Computed values

According to DFT (LDA), Pt<sub>3</sub>Ni<sub>5</sub> [P4/mmm, tetragonal] has a calculated bandgap energy of 0.00 eV. In experiments on C (diamond, Fd-3m) at ambient pressure, the band gap is 5.48 eV (CVD). At the vdW-DF-cx level, rhombohedral graphite (C) [R-3m] (at 4 GPa) shows a calculated bandgap energy of 0.00 eV. At the PBE0-1/3 level, ordered Ir<sub>2</sub>Te<sub>1.25</sub>S<sub>1.75</sub> [P1, triclinic] (biaxially strained by +2.4% in the (001) plane) shows a calculated bandgap energy of 1.61 eV. At the hybrid DFT (HSE06) level, TlSbSe [Cm, monoclinic] shows a calculated bandgap energy of 0.35 eV. According to hybrid DFT (HSE06), CoPtIr<sub>2</sub>Ge<sub>2</sub>Si<sub>6</sub> [Pm, monoclinic] has a calculated bandgap energy of 0.00 eV. At the DD-PBE0 level, Cs<sub>3</sub>SO<sub>4</sub>H [P-43m, cubic] (ε_[111] = -1%, uniaxial) shows a calculated bandgap energy of 5.53 eV. At the HSE12s level, TaMo [Pm-3m, cubic] (in the unit cell of MoW) shows a calculated bandgap energy of 0.00 eV. At the HSE06@PBE level, GeBi<sub>2</sub>Sb<sub>2</sub>Te<sub>7</sub> [P-3m1, trigonal] (uniaxial ε_[11-20] = -2.25%, ε<sub>⊥</sub> = 0) shows a calculated bandgap energy of 0.36 eV. At the HISS level, Sc3Pd2Cu [P-3m1] (on the lattice of Sc3Au2Cu) shows a calculated bandgap energy of 0.00 eV. At the hybrid DFT (HSE06) level, Sr2HfSnO6 [Fm-3m] (at 10 GPa) shows a calculated bandgap energy of 6.35 eV. At the DFT (r2SCAN) level, Ti<sub>3</sub>Mo<sub>2</sub>Cu [P-3m1, trigonal] shows a calculated bandgap energy of 0.00 eV. According to revM11, ordered Mg<sub>0.5</sub>Cd<sub>0.5</sub>Te [Amm2, orthorhombic] (ε_[010] = +3%, uniaxial) has a calculated bandgap energy of 6.20 eV. At the r²SCAN+D3(BJ) level, C<sub>4</sub>H<sub>10</sub> [P2<sub>1</sub>/c, monoclinic] (2 GPa) shows a calculated bandgap energy of 7.92 eV. According to DD-RSH-CAM, ordered BBr<sub>1.5</sub>I<sub>1.5</sub> [Pm, monoclinic] (8 GPa) has a calculated bandgap energy of 3.33 eV. At the M06-2X level, Rb2K2MgP2 [R-3m] shows a calculated bandgap energy of 2.54 eV. According to HISS, YZnAl [P6<sub>3</sub>/mmc, hexagonal] has a calculated bandgap energy of 0.00 eV. According to rVV10, C<sub>10</sub>H<sub>4</sub>F<sub>2</sub>O<sub>2</sub>Te [Pnma, orthorhombic] has a calculated bandgap energy of 2.37 eV. At the DD-RSH-CAM level, Mg<sub>3</sub>SnSi<sub>2</sub>O<sub>8</sub> [C2/m, monoclinic] (biaxially strained by +1% in the (100) plane) shows a calculated bandgap energy of 4.40 eV. When Sb2S3 (orthorhombic) is measured, the band gap is 1.7 eV (0 K, approximate). According to r²SCANh, Sb<sub>2</sub>S<sub>3</sub> (antimony trisulfide) [P2<sub>1</sub>/m, monoclinic] has a calculated bandgap energy of 1.48 eV. At the M06-SX level, Ga5Al3Te3Se5 [P3m1] (at 0.5 GPa) shows a calculated bandgap energy of 1.18 eV. According to hybrid DFT (HSE06), ordered Ba<sub>0.25</sub>Ca<sub>0.75</sub>Se [Imma, orthorhombic] has a calculated bandgap energy of 2.93 eV. According to AM05, ordered Cd<sub>0.5</sub>Zn<sub>0.5</sub>Te [P-4m2, tetragonal] (ε_[110] = +1%, uniaxial) has a calculated bandgap energy of 0.87 eV. According to hybrid DFT (HSE06), Hf4ZrSe8Te2 [P3m1] has a calculated bandgap energy of 0.00 eV. At the PBEsol+D3(BJ) level, C<sub>4</sub>H<sub>5</sub>NO<sub>4</sub>S [P-1, triclinic] (biaxially strained by -1% in the (100) plane) shows a calculated bandgap energy of 3.55 eV.